Computed values

- fcc scandium trihydride: G0W0 from r2SCAN G0W0 electron lifetime at 2 eV 3.6 fs, mean free path for inelastic scattering of 2 eV electrons at the G0W0 level 1.7 nm, mean free path for inelastic scattering of 5 eV electrons at the G0W0 level 0.4 nm, inelastic lifetime τ of 2 eV holes in the G0W0 approximation 18.2 fs, hole λ_inel (2 eV, G₀W₀) 20.8 nm
- IrMg2Sn (space group P63/mmc): G0W0 from r2SCAN G0W0 electron lifetime at 2 eV 8.2 fs, mean free path for inelastic scattering of 2 eV electrons at the G0W0 level 5.3 nm, mean free path for inelastic scattering of 5 eV electrons at the G0W0 level 2.1 nm, inelastic lifetime τ of 2 eV holes in the G0W0 approximation 6.3 fs, hole λ_inel (2 eV, G₀W₀) 1.5 nm
- InPd (space group P6/mmm): G0W0 from r2SCAN G0W0 electron lifetime at 2 eV 9.3 fs, mean free path for inelastic scattering of 2 eV electrons at the G0W0 level 7.9 nm, mean free path for inelastic scattering of 5 eV electrons at the G0W0 level 2.4 nm, inelastic lifetime τ of 2 eV holes in the G0W0 approximation 11.7 fs, hole λ_inel (2 eV, G₀W₀) 3.0 nm
- WB2 (tungsten diboride) (space group R-3m), start: r²SCAN: G0W0 from r2SCAN G0W0 electron lifetime at 2 eV 10.5 fs, mean free path for inelastic scattering of 2 eV electrons at the G0W0 level 7.9 nm, inelastic lifetime τ of 2 eV holes in the G0W0 approximation 19.4 fs, hole λ_inel (2 eV, G₀W₀) 9.2 nm, mean free path for inelastic scattering of 5 eV electrons at the G0W0 level 1.5 nm
- Cu7Ge (space group Pmn21), start: r²SCAN: G0W0 from r2SCAN G0W0 electron lifetime at 2 eV 12.3 fs, mean free path for inelastic scattering of 2 eV electrons at the G0W0 level 10.2 nm, inelastic lifetime τ of 2 eV holes in the G0W0 approximation 21.6 fs, hole λ_inel (2 eV, G₀W₀) 2.3 nm, mean free path for inelastic scattering of 5 eV electrons at the G0W0 level 2.4 nm
- MgPd2Sn (space group Fm-3m): G0W0 from r2SCAN G0W0 electron lifetime at 2 eV 11.3 fs, mean free path for inelastic scattering of 2 eV electrons at the G0W0 level 10.5 nm, mean free path for inelastic scattering of 5 eV electrons at the G0W0 level 3.3 nm, inelastic lifetime τ of 2 eV holes in the G0W0 approximation 9.2 fs, hole λ_inel (2 eV, G₀W₀) 4.7 nm
- YSi2 (yttrium disilicide) (space group P6/mmm): G0W0 from r2SCAN G0W0 electron lifetime at 2 eV 11.3 fs, mean free path for inelastic scattering of 2 eV electrons at the G0W0 level 9.3 nm, mean free path for inelastic scattering of 5 eV electrons at the G0W0 level 1.5 nm, inelastic lifetime τ of 2 eV holes in the G0W0 approximation 9.3 fs, hole λ_inel (2 eV, G₀W₀) 5.7 nm
- Cu2GeLi (space group Fm-3m): G0W0 from r2SCAN G0W0 electron lifetime at 2 eV 22.5 fs, mean free path for inelastic scattering of 2 eV electrons at the G0W0 level 16.6 nm, mean free path for inelastic scattering of 5 eV electrons at the G0W0 level 3.8 nm, inelastic lifetime τ of 2 eV holes in the G0W0 approximation 10.7 fs, hole λ_inel (2 eV, G₀W₀) 5.0 nm
- Al2GaZn (space group P4/mmm): G0W0 from r2SCAN G0W0 electron lifetime at 2 eV 13.4 fs, mean free path for inelastic scattering of 2 eV electrons at the G0W0 level 22.6 nm, mean free path for inelastic scattering of 5 eV electrons at the G0W0 level 4.7 nm, inelastic lifetime τ of 2 eV holes in the G0W0 approximation 12.4 fs, hole λ_inel (2 eV, G₀W₀) 17.8 nm
- In3S4 (space group C2/m), start: r²SCAN: G0W0 from r2SCAN G0W0 electron lifetime at 2 eV 3.7 fs, mean free path for inelastic scattering of 2 eV electrons at the G0W0 level 1.7 nm, inelastic lifetime τ of 2 eV holes in the G0W0 approximation 20.6 fs, hole λ_inel (2 eV, G₀W₀) 5.0 nm, mean free path for inelastic scattering of 5 eV electrons at the G0W0 level 1.1 nm
- C2ScTa (space group R-3m): G0W0 from r2SCAN G0W0 electron lifetime at 2 eV 16.5 fs, mean free path for inelastic scattering of 2 eV electrons at the G0W0 level 10.8 nm, mean free path for inelastic scattering of 5 eV electrons at the G0W0 level 1.5 nm, inelastic lifetime τ of 2 eV holes in the G0W0 approximation 9.2 fs, hole λ_inel (2 eV, G₀W₀) 4.7 nm
- SrHgZn4 (space group P-6m2): G0W0 from r2SCAN G0W0 electron lifetime at 2 eV 9.4 fs, mean free path for inelastic scattering of 2 eV electrons at the G0W0 level 6.8 nm, mean free path for inelastic scattering of 5 eV electrons at the G0W0 level 1.8 nm, inelastic lifetime τ of 2 eV holes in the G0W0 approximation 5.2 fs, hole λ_inel (2 eV, G₀W₀) 4.9 nm
- Au4GaPt2 (space group P4/mmm): G0W0 from r2SCAN G0W0 electron lifetime at 2 eV 16.8 fs, mean free path for inelastic scattering of 2 eV electrons at the G0W0 level 15.6 nm, mean free path for inelastic scattering of 5 eV electrons at the G0W0 level 3.3 nm, inelastic lifetime τ of 2 eV holes in the G0W0 approximation 15.9 fs, hole λ_inel (2 eV, G₀W₀) 4.2 nm
- Sc2AsS (space group I41/amd), start: r²SCAN: G0W0 from r2SCAN G0W0 electron lifetime at 2 eV 2.9 fs, mean free path for inelastic scattering of 2 eV electrons at the G0W0 level 0.6 nm, inelastic lifetime τ of 2 eV holes in the G0W0 approximation 13.5 fs, hole λ_inel (2 eV, G₀W₀) 6.1 nm, mean free path for inelastic scattering of 5 eV electrons at the G0W0 level 0.6 nm
- TaZn2 (space group Fd-3m): G0W0 from r2SCAN G0W0 electron lifetime at 2 eV 8.3 fs, mean free path for inelastic scattering of 2 eV electrons at the G0W0 level 5.0 nm, mean free path for inelastic scattering of 5 eV electrons at the G0W0 level 1.2 nm, inelastic lifetime τ of 2 eV holes in the G0W0 approximation 3.5 fs, hole λ_inel (2 eV, G₀W₀) 1.9 nm
- B2CN (space group Pmma): G0W0 from r2SCAN G0W0 electron lifetime at 2 eV 2.9 fs, mean free path for inelastic scattering of 2 eV electrons at the G0W0 level 3.0 nm, mean free path for inelastic scattering of 5 eV electrons at the G0W0 level 1.5 nm, inelastic lifetime τ of 2 eV holes in the G0W0 approximation 7.0 fs, hole λ_inel (2 eV, G₀W₀) 4.0 nm
- CHf2N (space group P4/mmm): G0W0 from r2SCAN G0W0 electron lifetime at 2 eV 9.5 fs, mean free path for inelastic scattering of 2 eV electrons at the G0W0 level 9.8 nm, mean free path for inelastic scattering of 5 eV electrons at the G0W0 level 1.6 nm, inelastic lifetime τ of 2 eV holes in the G0W0 approximation 18.4 fs, hole λ_inel (2 eV, G₀W₀) 12.4 nm
- Hf2Te3 (space group R3m), start: r²SCAN: G0W0 from r2SCAN G0W0 electron lifetime at 2 eV 3.3 fs, mean free path for inelastic scattering of 2 eV electrons at the G0W0 level 0.9 nm, inelastic lifetime τ of 2 eV holes in the G0W0 approximation 13.5 fs, hole λ_inel (2 eV, G₀W₀) 5.5 nm, mean free path for inelastic scattering of 5 eV electrons at the G0W0 level 0.8 nm
- Sn3Te4 (space group R-3m), start: r²SCAN: G0W0 from r2SCAN G0W0 electron lifetime at 2 eV 14.7 fs, mean free path for inelastic scattering of 2 eV electrons at the G0W0 level 5.5 nm, inelastic lifetime τ of 2 eV holes in the G0W0 approximation 4.5 fs, hole λ_inel (2 eV, G₀W₀) 2.7 nm, mean free path for inelastic scattering of 5 eV electrons at the G0W0 level 1.4 nm
- CHf4N3 (space group Pmmm), start: r²SCAN: G0W0 from r2SCAN G0W0 electron lifetime at 2 eV 8.7 fs, mean free path for inelastic scattering of 2 eV electrons at the G0W0 level 7.8 nm, inelastic lifetime τ of 2 eV holes in the G0W0 approximation 9.4 fs, hole λ_inel (2 eV, G₀W₀) 7.8 nm, mean free path for inelastic scattering of 5 eV electrons at the G0W0 level 1.3 nm
- CdHf3N4 (space group Pm-3m): G0W0 from r2SCAN G0W0 electron lifetime at 2 eV 9.4 fs, mean free path for inelastic scattering of 2 eV electrons at the G0W0 level 5.3 nm, mean free path for inelastic scattering of 5 eV electrons at the G0W0 level 1.3 nm, inelastic lifetime τ of 2 eV holes in the G0W0 approximation 12.3 fs, hole λ_inel (2 eV, G₀W₀) 8.3 nm
- rock-salt HfN (space group Fm-3m): G0W0 from r2SCAN G0W0 electron lifetime at 2 eV 8.5 fs, mean free path for inelastic scattering of 2 eV electrons at the G0W0 level 9.1 nm, mean free path for inelastic scattering of 5 eV electrons at the G0W0 level 1.4 nm, inelastic lifetime τ of 2 eV holes in the G0W0 approximation 6.7 fs, hole λ_inel (2 eV, G₀W₀) 6.8 nm
- Cu2Te (copper(I) telluride) (space group C2/m), start: r²SCAN: G0W0 from r2SCAN G0W0 electron lifetime at 2 eV 6.2 fs, mean free path for inelastic scattering of 2 eV electrons at the G0W0 level 3.0 nm, inelastic lifetime τ of 2 eV holes in the G0W0 approximation 6.7 fs, hole λ_inel (2 eV, G₀W₀) 1.0 nm, mean free path for inelastic scattering of 5 eV electrons at the G0W0 level 1.6 nm
- S6Ta2Ti (space group P-31m), start: r²SCAN: G0W0 from r2SCAN G0W0 electron lifetime at 2 eV 2.1 fs, mean free path for inelastic scattering of 2 eV electrons at the G0W0 level 0.4 nm, inelastic lifetime τ of 2 eV holes in the G0W0 approximation 8.2 fs, hole λ_inel (2 eV, G₀W₀) 3.9 nm, mean free path for inelastic scattering of 5 eV electrons at the G0W0 level 0.7 nm
- AuZn2 (space group P-62m), start: r²SCAN: G0W0 from r2SCAN G0W0 electron lifetime at 2 eV 17.7 fs, mean free path for inelastic scattering of 2 eV electrons at the G0W0 level 16.3 nm, inelastic lifetime τ of 2 eV holes in the G0W0 approximation 11.7 fs, hole λ_inel (2 eV, G₀W₀) 11.2 nm, mean free path for inelastic scattering of 5 eV electrons at the G0W0 level 3.7 nm
- AlCu2In3 (space group P4/mmm): G0W0 from r2SCAN G0W0 electron lifetime at 2 eV 13.1 fs, mean free path for inelastic scattering of 2 eV electrons at the G0W0 level 17.6 nm, mean free path for inelastic scattering of 5 eV electrons at the G0W0 level 3.6 nm, inelastic lifetime τ of 2 eV holes in the G0W0 approximation 14.4 fs, hole λ_inel (2 eV, G₀W₀) 13.6 nm
- GaH2Y (space group Cmcm): G0W0 from r2SCAN G0W0 electron lifetime at 2 eV 18.1 fs, mean free path for inelastic scattering of 2 eV electrons at the G0W0 level 10.2 nm, mean free path for inelastic scattering of 5 eV electrons at the G0W0 level 1.4 nm, inelastic lifetime τ of 2 eV holes in the G0W0 approximation 11.1 fs, hole λ_inel (2 eV, G₀W₀) 5.6 nm
- half-Heusler NiSbTi, start: r²SCAN: G0W0 from r2SCAN G0W0 electron lifetime at 2 eV 1.3 fs, mean free path for inelastic scattering of 2 eV electrons at the G0W0 level 0.7 nm, inelastic lifetime τ of 2 eV holes in the G0W0 approximation 9.2 fs, hole λ_inel (2 eV, G₀W₀) 2.4 nm, mean free path for inelastic scattering of 5 eV electrons at the G0W0 level 0.9 nm
- Ag3Au2In (space group R32): G0W0 from r2SCAN G0W0 electron lifetime at 2 eV 14.2 fs, mean free path for inelastic scattering of 2 eV electrons at the G0W0 level 17.0 nm, mean free path for inelastic scattering of 5 eV electrons at the G0W0 level 4.6 nm, inelastic lifetime τ of 2 eV holes in the G0W0 approximation 15.7 fs, hole λ_inel (2 eV, G₀W₀) 16.0 nm
- C2Re3W (space group P-6m2): G0W0 from r2SCAN G0W0 electron lifetime at 2 eV 12.3 fs, mean free path for inelastic scattering of 2 eV electrons at the G0W0 level 7.9 nm, mean free path for inelastic scattering of 5 eV electrons at the G0W0 level 1.0 nm, inelastic lifetime τ of 2 eV holes in the G0W0 approximation 11.5 fs, hole λ_inel (2 eV, G₀W₀) 3.4 nm
- InTaS2 (space group P63/mmc): G0W0 from r2SCAN G0W0 electron lifetime at 2 eV 9.6 fs, mean free path for inelastic scattering of 2 eV electrons at the G0W0 level 5.6 nm, mean free path for inelastic scattering of 5 eV electrons at the G0W0 level 0.9 nm, inelastic lifetime τ of 2 eV holes in the G0W0 approximation 13.4 fs, hole λ_inel (2 eV, G₀W₀) 4.8 nm
- GeSi7W4 (space group P4mm), start: r²SCAN: G0W0 from r2SCAN G0W0 electron lifetime at 2 eV 20.5 fs, mean free path for inelastic scattering of 2 eV electrons at the G0W0 level 12.1 nm, inelastic lifetime τ of 2 eV holes in the G0W0 approximation 20.9 fs, hole λ_inel (2 eV, G₀W₀) 9.7 nm, mean free path for inelastic scattering of 5 eV electrons at the G0W0 level 3.0 nm